Computed values

With r²SCAN, we obtain for YNb2Mo2Fe8 in P6/mmm a formation energy of 0.0 eV per atom. With r²SCAN, we obtain for NiIn2 in Fm-3m, no. 225 a formation energy of -0.2 eV per atom. Calculations on ordered Ba0.5Sr0.5HfTe3 in Pmc21, no. 26 with r²SCAN+rVV10 yield a formation energy of -1.4 eV per atom. With r²SCAN, we obtain for CaCo2B2 in Cccm, no. 66 a formation energy of -0.3 eV per atom. With r²SCAN, we obtain for LiRhSi2O6 in C2/c, no. 15 a formation energy of -2.4 eV per atom. With HSE06, we obtain for Sr2ZnN2 in I4/mmm, no. 139 a formation energy of -0.5 eV per atom. With r²SCAN, we obtain for ordered Zr0.75Ti0.25Co in Im-3m, no. 229 a formation energy of -0.3 eV per atom. Calculations on NiBeSi in F-43m, no. 216 with r²SCAN yield a formation energy of -0.2 eV per atom.